First-principles data

crystal; case; functional; remark; result
SiO₂ (amorphous, surface OH: 4.1 nm⁻²); "band of the rock of CH2 bonded to C and N (mixed with the rock of CH2 bonded to two C; bend of OH bonded to Si; the higher in wavenumber of 2 such; one mode per cell) at the reacting site after the step O-H* + SiMe3(NC4H8) → O-SiMe2(NC4H8)* + CH4, supercell cross-section 1.5 nm²"; r2SCAN+rVV10; "not checked against measurements; one small patch, and a learned potential made the glass; the product may have lower forms"; absolute IR intensity A per cell (E-field perpendicular to the surface) 7.1 km/mol
rutile SnO₂; Pt_Sn center, neutral charge state; HSE06 (partly with r2SCAN force constants) + T-matrix; not checked against measurements; ν_res, lowest resonant scattering frequency of phonons, sharp or broad, from phase shifts 4.2 THz